[r²SCAN] Zn4MnS5 (space group Cm), (010) surface, ending in Zn4MnS5 over Zn4MnS5, from the bulk band edges: ionisation energy = 6.1 eV
[r²SCAN] wurtz-stannite MgCu2SiS4(120) slab, CuS termination above Mg, S and S, from the bulk band edges: ionisation energy = 5.0 eV
[HSE] magnesium zinc manganese fluoride MgZnMnF6 (space group P-31c), (10-10) face, a half-occupied layer of Mn2F4 termination above MgZnF4, from the bulk band edges: ionisation energy = 7.1 eV
[r²SCAN] Cu3Sn(PO4)4 (space group Pm), (100) surface, ending in 3 O over Cu, from the bulk band edges: ionisation energy = 8.0 eV